Calculated properties

- Al6Si5 (R-3c), at 15 GPa: vdW-DF3-opt2 theoretical E$_g$ (direct) 0.984 eV
- LiGe2P3 (Imm2): r2SCAN electron effective mass 0.23 m0
- Ni-Cu-Ga compound Ni$_5$CuGa$_4$ (P4/mmm, #123): PBEsol mean atomic volume 11.6 Å³/atom
- CGa4Cl6O (R3m): SevenNet-l3i5+D3(BJ) (machine-learned potential) (remark: without LO-TO splitting) top zone-centre optical mode 2224 cm-1
- Ti-Ir-Cu compound Ti$_6$IrCu (Pm$\bar{3}$, #200): SevenNet-l3i5 (machine-learned potential) mean atomic volume 15.6 Å³/atom
- Cs$_3$Na$_6$SbAs$_2$O$_{12}$ (I222, #23): HSE06 D$_{calc}$ 3.952 g/cm³, mean NN distance 2.066 Å, unit-cell parameter a 5.930 Å, lattice parameter b 7.965 Å, cell parameter along the c axis 17.80 Å, Cs-site bond distance averaged over the first neighbor shell 3.022 Å
- Nb$_4$WB$_6$ (niobium tungsten boride) (Cmmm, #65): PBEsol mean atomic volume 10.5 Å³/atom
- Mo-Co-Cu-Al compound MoCo$_2$CuAl$_4$ (R$\bar{3}$m, #166): r2SCAN reflectance at 589 nm 45.38 %, n(589 nm) 2.561, extinction coefficient k at 589 nm 2.465, n(193 nm) 2.440, extinction coefficient k at 193 nm 2.213
- CdCr$_2$SnO$_6$ (cadmium chromium tin oxide) (R3, #146): r2SCAN lowest zone-center optical phonon frequency (negative if imaginary) 115.3 cm-1
- Ga$_3$BiTe$_2$ (gallium bismuth telluride) (I4/mmm, #139): MACE-MPA-0 (machine-learned potential) mean atomic volume 26.4 Å³/atom
- ordered LiCNSe$_{0.5}$S$_{0.5}$ (P1, #1), ordered, space group P1, 56% unlike pairs: PBEsol (remark: doubtful: the cell isn't fully relaxed) energy difference ΔE with respect to the Pm ordered configuration -0.226 meV per atom
- ordered Ca$_2$AsCl$_{0.5}$I$_{0.5}$ (R$\bar{3}$m, #166), ordered, space group R$\bar{3}$m, 20% unlike pairs: r2SCAN ΔH$_f$ -1.62 eV per atom